First-principles data

Calculations on an I atom (bonded to H, and to 3 Rh of the surface) of intact adsorbed HI on clean Rh(111) (coverage = 1.01/nm2) with RPBE ΔSCF on r2SCAN+rVV10 geometries (remark: its lab check passed, but had no case like this; at best metastable, as a reacted form is lower) yield a core-level I 3d5/2 binding energy (from the Fermi level, calibrated to one measured line) of 620.78 eV.